hybrid DFT (HSE06) gives a Mg–H defect pair (Mg_Zr–H_i) in monoclinic ZrO2 (#14) (most stable configuration of each charge state) (remark: the pair may not be bound; it may have changed its form; not checked against measurements) a thermodynamic transition level ε(-1/-3) relative to the valence band maximum under -2% biaxial strain in the (001) plane of 4.742 eV. hybrid DFT (HSE06) predicts that C-site O (OC) in 4H-SiC (#186) (most stable configuration of each charge state) (remark: its two charges lie on unlike sites or axes; a charge isn't stable at this strain; not checked against measurements) has a thermodynamic transition level ε(+1/0) relative to the valence band maximum under -2% biaxial strain in the (001) plane of 2.126 eV. hybrid DFT (HSE06) gives an Al–O defect pair (Al_Ga–O_i) in monoclinic Ga2O3 (most stable configuration of each charge state) (remark: it may have changed its form; not checked against measurements) a thermodynamic transition level ε(0/-2) relative to the valence band maximum under -2% biaxial strain in the (001) plane of 3.197 eV and a thermodynamic transition level ε(0/-2) relative to the valence band maximum under +2% biaxial strain in the (001) plane of 3.119 eV. hybrid DFT (HSE06) gives an O self-interstitial (O_i) in alpha-Al2O3 (most stable configuration of each charge state) (remark: it may have changed its form; not checked against measurements) a thermodynamic transition level ε(0/-2) relative to the valence band maximum under -2% biaxial strain in the (001) plane of 4.405 eV. hybrid DFT (HSE06) predicts that the N vacancy (VN) in β-Si3N4 (most stable configuration of each charge state) (remark: the supercell may bias an open shell's anisotropy; its two charges lie on unlike sites or axes; a charge isn't stable at this strain; not checked against measurements) has a thermodynamic transition level ε(0/-1) relative to the valence band maximum under -2% biaxial strain in the (001) plane of 2.598 eV. hybrid DFT (HSE06) gives Hf-site Sn (SnHf) in baddeleyite-type HfO2 (most stable configuration of each charge state) (remark: it may have changed its form; not checked against measurements) a thermodynamic transition level ε(0/-2) relative to the valence band maximum under -2% biaxial strain in the (001) plane of 4.841 eV. hybrid DFT (HSE06) gives Ti-site Bi (BiTi) in anatase (TiO2) (most stable configuration of each charge state) (remark: it may have changed its form; not checked against measurements) a thermodynamic transition level ε(+1/-1) relative to the valence band maximum under -2% biaxial strain in the (001) plane of 2.817 eV. hybrid DFT (HSE06) predicts that interstitial W in wurtzite GaN (P63mc) (in its lowest form at each charge) (remark: it may have changed its form; not checked against measurements) has a thermodynamic transition level ε(+3/+2) relative to the valence band maximum under -2% biaxial strain in the (001) plane of 1.285 eV.